CsNa2Bi (Pmmn, No. 59) by HSE06 (remark: without LO-TO splitting) → highest zone-center phonon frequency 181 cm-1
Y6BiO12 (R-3, No. 148) by SevenNet-l3i5 (machine-learned potential) (remark: without LO-TO splitting) → highest zone-center phonon frequency 617 cm-1
TiRuNiAl (P4mm, No. 99) by PBEsol (remark: without LO-TO splitting) → highest zone-center phonon frequency 411 cm-1
SiGe3 (R3m) by r2SCAN (remark: without LO-TO splitting) → highest zone-center phonon frequency 405 cm-1
NbPt2 (Immm, No. 71) by PET-MAD-S 1.6 (machine-learned potential) (remark: without LO-TO splitting) → highest zone-center phonon frequency 188 cm-1
TiCu2Al (Fm-3m), +1.6% biaxial strain in the (001) plane by PET-OMat-S (machine-learned potential) (remark: without LO-TO splitting) → highest zone-center phonon frequency 292 cm-1
Na2GaAlO4 (I-4, No. 82) by r2SCAN (remark: without LO-TO splitting) → highest zone-center phonon frequency 773 cm-1
PbSnSSe (P2/m, No. 10), -1.6% biaxial strain in the (010) plane by r2SCAN (remark: without LO-TO splitting) → highest zone-center phonon frequency 207 cm-1